DFT results

[PBEsol] Si: silicon with 1 B and 1 H added, and 3 Si removed, structure 939a76: energy from the start = -1.61 eV